| crystal | case | theory | remark | result |
|---|---|---|---|---|
| wurtzite ZnO | silver–lithium defect pair (Ag_Zn–Liᵢ), charge +1, Cs symmetry, local vibrational mode: the highest of 5 | r2SCAN | - | mode kinetic energy fraction on the defect Li 0.71; fractional contribution to the mode's kinetic energy from the larger contributor of 2 oxygen atoms 1.84 Å from the defect's lithium 0.14; fractional contribution to the mode's kinetic energy from the smaller contributor of 2 oxygen atoms 1.84 Å from the defect's lithium 0.13; angle between the c axis and the displacement of the defect Li atom 90 ° |
| vapor-phase ligand metathesis of ScCl₃ with GeH₄ giving ScHCl₂ and GeH₃Cl | - | collision-limit rate theory on ωB97M-V//ωB97X-D3(BJ) | not checked against measurements; no saddle was found, and the real rate may be far lower | log10 k_∞ at 100 °C (upper limit, k_∞ in cm³ molecule⁻¹ s⁻¹) -29.0; log10 k_∞ at 200 °C (upper limit, k_∞ in cm³ molecule⁻¹ s⁻¹) -24.5; log10 k_∞ at 300 °C (upper limit, k_∞ in cm³ molecule⁻¹ s⁻¹) -21.5; log10 k_∞ at 400 °C (upper limit, k_∞ in cm³ molecule⁻¹ s⁻¹) -19.4 |
| β-Si₃N₄(0001) surface terminated with 6.0 NH₂ and 6.0 NH per nm² | band of the Si-N stretch of NH2 bonded to Si (3 modes per cell) at the reacting site after the step N-H* + HfBr4 → N-HfBr3* + HBr, 1.5 nm² cell | PBEsol | such values missed their lab check in r2SCAN+rVV10; the product may have lower forms; less sure, as it couples to atoms that were held | mean harmonic wavenumber weighted by IR intensity 828 cm-1 |
| monoclinic HfO₂ | carbon–scandium defect pair (C_O–Sc_Hf), charge +1, spin 1, on the O site with 3 Hf at a mean 2.08 Å, about C1 symmetry | DD-PBE0 on HSE06 geometries | the ground state is unsure | N↑ − N↓ summed over all C atoms 1.21 electrons; N↑ − N↓ summed over all Hf atoms 0.17 electrons; N↑ − N↓ summed over all O atoms 0.52 electrons; N↑ − N↓ summed over all Sc atoms 0.10 electrons |
| abstraction reaction Ga(C₂H₅)₃ + O → Ga(CH₃CH)(C₂H₅)₂ + OH in the gas phase | - | r2SCAN-D4//ωB97X-D3(BJ) | - | enthalpy change from reactants to products at 298 K -63.6 kJ mol⁻¹ |
| amorphous ternary oxide containing indium and zinc in a mole ratio of 2 to 1 | O atom (of those within 4 Å) whose 1s level changes most at an O vacancy (charge +2) | LAK ΔSCF on r2SCAN geometries | not checked against measurements; a learned potential made the glass; without the cell's charged background, about 0.2 eV higher per unit of positive charge; some sites aren't minima in HSE06; some sites include a lasting rearrangement of the glass | average O 1s BE shift for the 9 sites with 3 In and 1 Zn nearest neighbors (vs. the O mean in the defect-free film) 0.34 eV; mean O 1s core-level binding-energy shift over the 12 sites bonded to 4 In (relative to the O mean in the defect-free film) 0.38 eV |
| amorphous ternary oxide containing indium and gallium in a mole ratio of 1 to 5 | Ga atom (bonded to 5 O at 1.87 to 2.10 Å), defect-free, quenched sample 7 | HSE06 on r2SCAN geometries | such values missed their lab check; a learned potential made the glass | ⁷¹Ga QCC (C_Q) 21.5 MHz |
| adsorbed W monomer on compressively strained Ir(111) (1.5%, biaxial) | - | PBEsol | not checked against measurements | ΔE_hop, easy direction 0.646 eV |
| bare α-quartz SiO₂(0001) with surface bonds closed into ≡Si–O–Si≡ bridges | one impact of a neutral 50 eV Ar atom, incident along the normal, aimed at a point 0.1 Å from the highest Si atom, on a line that passes 1.57 Å from O at the top and 1.51 Å from O 0.1 Å below the top, slab at 0 K | RPBE on r2SCAN geometries | not checked against measurements; one trajectory, not a mean | E(relaxed slab) + E(departed species at rest) − E(initial slab) − E(free projectile) 3.99 eV |
| amorphous In-Ga oxide (In:Ga = 1:2) | O atom (bonded to 3 Ga; 3.03 Å from the defect) at an O vacancy (charge 0; the missing O was bonded to 2 In and 2 Ga; nearest metals Ga at 1.5 Å, In at 1.8 Å, In at 2.2 Å, Ga at 2.5 Å and Ga at 3.7 Å) | r2SCAN | not checked against measurements; a learned potential made the glass; with the core hole its sign may differ | initial-state chemical shift of the O 1s binding energy from its mean in the defect-free film 0.03 eV; initial-state ΔBE(O 1s) vs. the same atom without the defect -0.19 eV |
| amorphous In-Ga-Zn oxide (In:Ga:Zn = 1:3:2) | Ga atom (bonded to 5 O; 3.01 Å from the defect) at an O vacancy (charge +2; the missing O was bonded to 3 Ga and 1 Zn; nearest metals Ga at 2.1 Å, Ga at 2.3 Å, Ga at 2.3 Å, Zn at 2.4 Å and Ga at 3.0 Å) | LAK on r2SCAN geometries | such values missed their lab check; a learned potential made the glass | ⁷¹Ga QCC (C_Q) -20.8 MHz |
| w-AlN | lithium–zinc defect pair (Li_Al–Zn_Al), in its lowest form at each charge | r2SCAN | the pair may not be bound; not checked against measurements | lowest principal value of the elastic dipole tensor for q = -2, E_F = E_VBM (positive = expansive) -5.5 eV; intermediate principal double-force moment of the defect (elastic dipole, positive = expansive), charge -2, Fermi level at the top of the valence band 18.8 eV; highest elastic dipole principal value for the defect with charge -2, Fermi level at the top of the valence band (expansion positive) 19.0 eV |